DFT results

compound, symmetry, method, calculated SOC-corrected band gap [eV]
Ta2PtAl3, R-3m, r²SCAN, 0.00
Rh4SbAs3, Pm, HSE, 0.00
Mg2Ag3Sn, P2/m, r²SCAN, 0.00
Y2Pt3Al5, Cmc21, r²SCAN, 0.00